With ωB97M-V//r2SCAN+rVV10, we obtain for the etch step *Hf + *OH + HF(g) + NH3(g) → *Hf-F + H2O(g) + NH3(g) (HF turning OH into H2O, with NH3 as the proton's relay) on hydroxylated monoclinic HfO2(-111), with 2.3 terminal OH, 2.3 bridging OH and 2.3 H2O per nm² (1.31 nm² cell) (remark: not checked against measurements; a better way to the gas may need less; the product is barely a minimum) a total desorption energy of both gaseous products of 1.70 eV.